formula, system, theory, remark, result
Sn transport along the (11-21)/[1-100] symmetric tilt grain boundary in hexagonal close-packed Ru, -, RPBE, the same calculation in r2SCAN missed its lab check, "activation energy including any defect formation (along [1-100]) 2.97 eV; activation energy including any defect formation (along [11-2-6]) 2.97 eV; activation energy in the easiest direction minus the bulk's -1.48 eV; activation energy in the easiest direction minus the bulk's, plus the segregation energy -1.98 eV"
B diffusion along the coincidence interface of Rh(111) with β-Si3N4(0001), "near-coincidence 25:3 cell, rotated through 30°, Si3N4 layer under 2% and 2% in-plane strain", PBEsol, the same calculation in r2SCAN missed its lab check; an idealized interface, "activation energy including any defect formation (along [-101]) 1.32 eV; activation energy including any defect formation (along [1-21]) 1.32 eV; activation energy in the easiest direction minus the bulk's -0.99 eV; activation energy in the easiest direction minus the bulk's, plus the segregation energy -1.86 eV"
in-plane diffusion of H in the Σ3 (112)/[1-10] symmetric tilt GB of BCC W, -, r2SCAN, this method missed its lab check, "activation energy including any defect formation (along [1-10]) 0.53 eV; activation energy including any defect formation (along [11-1]) 0.58 eV; activation energy in the easiest direction minus the bulk's 0.32 eV; activation energy in the easiest direction minus the bulk's, plus the segregation energy -0.33 eV"
Zn GB diffusion in fcc Rh (along the Σ7 (321)[-111] symmetric tilt GB), -, PBEsol, the same calculation in r2SCAN missed its lab check, activation energy including any defect formation (along [-111]) 2.03 eV; activation energy including any defect formation (along [1-45]) 2.03 eV
P diffusion along the coincidence interface of Ru(0001) with Si-terminated 3C-SiC(111), "near-coincidence 4:3 cell, rotated through 30°, SiC layer under 1.4% and 1.4% in-plane strain", r2SCAN, this method missed its lab check; an idealized interface, "activation energy including any defect formation (along [2-1-10]) 2.53 eV; activation energy including any defect formation (along [01-10]) 2.53 eV; activation energy in the easiest direction minus the bulk's -1.09 eV; activation energy in the easiest direction minus the bulk's, plus the segregation energy -2.11 eV"
carbon diffusion along the CSL heterointerface of Cu(111) and Ru(0001), "near-coincidence match 13:12, rotated through 16.1°, Ru layer strained in plane by -2.7% and -2.7%", r2SCAN, "this method missed its lab check; an idealized interface; metastable, as the host can rebuild around the defect", "activation energy including any defect formation (along [-101]) 1.08 eV; activation energy including any defect formation (along [1-21]) 1.08 eV; activation energy in the easiest direction minus the bulk's -0.08 eV; activation energy in the easiest direction minus the bulk's, plus the segregation energy -2.08 eV"
Cl diffusion along the Σ7 (321)[-111] symmetric tilt grain boundary in fcc Ir, -, RPBE, the same calculation in r2SCAN missed its lab check, "activation energy including any defect formation (along [-111]) 2.08 eV; activation energy including any defect formation (along [1-45]) 2.33 eV; activation energy in the easiest direction minus the bulk's -0.89 eV; activation energy in the easiest direction minus the bulk's, plus the segregation energy -2.87 eV"
boundary diffusion of Si in fcc Cu along the Σ11 (113)[1-10] symmetric tilt boundary, -, PBEsol, the same calculation in r2SCAN missed its lab check, "activation energy including any defect formation (along [1-10]) 1.40 eV; activation energy including any defect formation (along [33-2]) 1.79 eV; activation energy in the easiest direction minus the bulk's -0.46 eV; activation energy in the easiest direction minus the bulk's, plus the segregation energy -0.55 eV"